First-principles data

Ru2Co5, (0001) thin film, t_film ≈ 14 Å, surface ∥ parent {111}_cubic | HISS | net spin moment 1.6 μ_B/atom
rhombohedral Mg2La3Al7 (space group R-3m, no. 166) | r²SCAN | a-axis lattice constant 5.775 angstrom | lattice parameter c 27.47 angstrom
A-La2O3, point defect Er_La, on 1 of 18 sublattice sites | HSE | calculated E_LUMO − E_HOMO 5.305 eV | total spin magnetic moment of the cell 3 μB | max. atomic spin moment ms 2.973 μB
tetragonal FeCoPt4Ni4 (space group P4mm, no. 99), (110) slab, 7.5 Å thick | HSE | electronic density of states near the Fermi level (within about 0.2 eV) 0.332 states/eV per atom | spin polarisation in the vicinity of the Fermi level -26.97 % | max. atomic spin moment ms 3.457 μB
trigonal TaW2MoP4 (space group P3m1, no. 156), point defect B_P (next to 3 Mo and 3 W), on 1 of 16 sublattice sites | r2SCAN+D3(BJ)-ATM | electronic density of states near the Fermi level (within about 0.4 eV) 0.383 states/eV per atom
cubic Rb2LiVF6 (space group Fm-3m, no. 225), point defect Ti_V, on 1 of 4 sublattice sites | r²SCAN | a-axis lattice constant 8.193 angstrom | average of the 6 shortest interatomic distances from the doping site 1.898 angstrom | volumetric strain based on volume per atom 0.619 %
rhombohedral HgIn4As4Se (space group R3m, no. 160) | r2SCAN+SOC | E_form -0.4 eV/atom
GaBNP (space group Pmc21), Si substituting for B, 1 in 8 | AM05 | calculated E_LUMO − E_HOMO 0.000 eV